DFT results

r2SCAN-L run on TlGaF6 in R-3, #148 finished: E_f = -2.3 eV atom⁻¹
DFT-LDA run on Mn8B3C in P422 (remark: doubtful: it includes the strain energy of another functional's geometry) finished: E_f = -0.4 eV atom⁻¹
PET-MAD-S 1.6 (machine-learned potential) run on NaF3 in R-3m finished: E_f = -1.4 eV atom⁻¹
PET-OMat-S (machine-learned potential) run on InSbS4 in I-4, #82 finished: E_f = -0.2 eV atom⁻¹
DFT-LDA run on L10 RhV finished: E_f = -0.4 eV atom⁻¹
LAK run on RhBaSiO6 in P312, #149 (remark: doubtful: it includes the strain energy of another functional's geometry) finished: E_f = -2.0 eV atom⁻¹
SevenNet-l3i5 (machine-learned potential) run on Mn2Co4In5Ga in I4/mmm finished: E_f = 0.1 eV atom⁻¹
DFT (PBEsol) run on Pt3W2MoNb6 in Immm, #71 finished: E_f = -0.2 eV atom⁻¹
r2SCAN meta-GGA run on BaCa2Zn in P4/mmm finished: E_f = -0.1 eV atom⁻¹
RPA@r2SCAN run on PbScMg2 in P4/mmm, #123 finished: E_f = -0.3 eV atom⁻¹
PET-OMAD-S (machine-learned potential) run on Pd3TaTi2Ge3 in Amm2, #38 finished: E_f = -0.7 eV atom⁻¹
HSE06 hybrid DFT run on calcium molybdate in Cmcm, #63 (remark: doubtful: it includes the strain energy of another functional's geometry) finished: E_f = -2.5 eV atom⁻¹ [expt.: CaMoO4 (I41/a): formation enthalpy -1541.4 kJ/mol (single crystal, 298 K)]
PET-OMAD-S (machine-learned potential) run on Cd3BeS3Te in R3m finished: E_f = -0.6 eV atom⁻¹
HSE06 hybrid DFT run on Li2B in R-3m, #166 (remark: doubtful: it includes the strain energy of another functional's geometry) finished: E_f = -0.1 eV atom⁻¹
SevenNet-l3i5+D3(BJ) (machine-learned potential) run on Mg6S2Te3Se in P1 finished: E_f = -1.1 eV atom⁻¹
mBEEF run on B19 PtV finished: E_f = -0.7 eV atom⁻¹
r2SCAN meta-GGA run on MoCdN2 in P63/mmc, #194 finished: E_f = -0.2 eV atom⁻¹
DFT (PBEsol) run on Al4N3P in Cm, #8 finished: E_f = -1.0 eV atom⁻¹
MACE-MPA-0 (machine-learned potential) run on Y3Au2Ga in P4/mmm finished: E_f = -0.8 eV atom⁻¹
r2SCAN+SOC run on AgCuLa4Mg6 in Fmm2, #42 finished: E_f = -0.1 eV atom⁻¹
r2SCAN meta-GGA run on CuBaSi2 in R-3m, #166 finished: E_f = -0.3 eV atom⁻¹
BEEF-vdW run on Ag2ZnSnS4 in I-42m finished: E_f = -0.4 eV atom⁻¹
r2SCAN+SOC run on ordered Hg0.5Zn0.5Se in I-42d, #122 finished: E_f = -0.6 eV atom⁻¹
WC run on AgLa2C in R-3m, #166 (remark: doubtful: it includes the strain energy of another functional's geometry) finished: E_f = -0.1 eV atom⁻¹
AM05 run on tristrontium silicate in P-43m, #215 (remark: doubtful: it includes the strain energy of another functional's geometry) finished: E_f = -3.0 eV atom⁻¹
DFT (PBEsol) run on PtRu3GeSi3 in P4mm, #99 finished: E_f = -0.5 eV atom⁻¹
r2SCAN meta-GGA run on TeSe3O in P1, #1 finished: E_f = -0.2 eV atom⁻¹
HSE06 hybrid DFT run on InGa2AlP4 in C2/m finished: E_f = 0.0 eV atom⁻¹
r2SCAN+rVV10 run on TlScTe3 in Cmc21, #36 finished: E_f = -0.7 eV atom⁻¹
DFT-LDA run on ordered Ge0.6Si0.4 in Imm2, #44 finished: E_f = 0.0 eV atom⁻¹
rSCAN run on SrRbSb in P4/nmm, #129 finished: E_f = -0.9 eV atom⁻¹
HSE06 hybrid DFT run on Al7P2As3Bi2 in R3m finished: E_f = -0.4 eV atom⁻¹